First-principles data

| crystal | space group | theory | formation energy [eV/atom] |
|---|---|---|---|
| ordered Cd<sub>0.75</sub>Zn<sub>0.25</sub>F<sub>2</sub> | Pm-3m | DFT (r2SCAN) | -2.47 |
| LaGaBiSb | C222<sub>1</sub> | r2SCAN+rVV10 | -0.77 |
| BaCoO<sub>2</sub>Br | Cmcm | r2SCAN+U | -2.02 |
| Nb<sub>3</sub>SiS<sub>6</sub> | P6<sub>3</sub>22 | DFT (r2SCAN) | -1.08 |
| Sr2MgRh4Ge3 | P-4m2 | DFT (r2SCAN) | -0.74 |
| ScFeGa2 | Pnma | DFT (r2SCAN) | -0.43 |
| SrCrHO<sub>2</sub> | P4/mmm | DFT (r2SCAN) | -2.14 |
| CsK<sub>2</sub>LiBr<sub>4</sub> | Cmcm | r2SCAN+rVV10 | -1.92 |